tetragonal Zn₂Ni₂Co₂ZrHf in No. 115 was studied in HSE (remark: doubtful: it includes the strain energy of another functional's geometry), where its formation energy referenced to the F-43m phases of ZrCoNiZn and HfCoNiZn equals 0.265 meV/atom.